Computed values

Compound & Space group & Case & Theory & Result \\
\hline
wurtzite CdS & P63mc & - & PET-MAD-S 1.6+D3(BJ) (machine-learned potential) & lowest optical phonon at the zone centre (negative if imaginary) 37.02 cm⁻¹ \\
hcp Ti & - & - & MEAM (force field) & lowest optical phonon at the zone centre (negative if imaginary) 170.4 cm⁻¹ \\
Pb3Si3N8 & R3 & - & PET-OMat-S (machine-learned potential) & lowest optical phonon at the zone centre (negative if imaginary) 61.03 cm⁻¹ \\
YInSiMoS8 & I-4m2 & - & PET-MAD-S 1.6 (machine-learned potential) & lowest optical phonon at the zone centre (negative if imaginary) -44.29 cm⁻¹ \\
antifluorite Li2Se & Fm-3m & - & PBE & lowest optical phonon at the zone centre (negative if imaginary) 271.6 cm⁻¹; mean electronic relative permittivity 4.348; long-wavelength refractive index (mean over directions) 2.085; birefringence (extraordinary less ordinary index) 0.000 \\
B5P3As2 & R3m & - & PET-OMAD-S (machine-learned potential) & lowest optical phonon at the zone centre (negative if imaginary) 95.46 cm⁻¹ \\
Mg2GeO2S2 & Cm & - & MACE-MPA-0 (machine-learned potential) & lowest optical phonon at the zone centre (negative if imaginary) 31.04 cm⁻¹ \\
ordered Zr0.125Hf0.875Si & Cmmm & - & PET-OMat-S (machine-learned potential) & lowest optical phonon at the zone centre (negative if imaginary) -45.93 cm⁻¹ \\
CdHgZnTe3 & P3m1 & - & PBE & lowest optical phonon at the zone centre (negative if imaginary) 22.35 cm⁻¹ \\
La3ScAg4 & Im-3m & - & PET-OMat-S (machine-learned potential) & lowest optical phonon at the zone centre (negative if imaginary) -33.60 cm⁻¹ \\
TaWGe4 & Cmmm & - & PET-OMAD-S (machine-learned potential) & lowest optical phonon at the zone centre (negative if imaginary) 117.4 cm⁻¹ \\
SiC & R-3m & -1.6% uniaxial strain along [11-20] & AM05 & lowest optical phonon at the zone centre (negative if imaginary) 189.7 cm⁻¹ \\